Simulation summary

At the r²SCAN+D3(BJ) level, Hf2Sn2Te5S3 (P1) (remark: doubtful: the cell and its end members may not have kept one structure) shows an energy of mixing from HfSnS4 and HfSnTe4 in the C2/m structure of 14.54 meV/atom.